First-principles data

Crystal  Symmetry  Case  Theory  Result
C26H10F4S4  P2_1/c, no. 14  at 1.5 GPa  r2SCAN+D3(BJ)  lowest optical phonon frequency at Γ (imaginary shown as negative) 24.41 cm⁻¹
CrCs2ClBr5  I4mm, no. 107  spins antiparallel between neighbouring (101) planes  MGGAC  total magnetic moment per atom 0.00 μ_B/atom
Co7Ti5  P-3m1, no. 164  -  GGA-PBEsol  cell volume per atom 12.2 Å^3/atom
MnAg2SiS4  I-42m, no. 121  120° spiral magnetic order  HSE  largest local spin magnetic moment μ_spin 4.254 Bohr magnetons; ΔE vs. the calculation with initially parallel spins -2.599 meV per Mn atom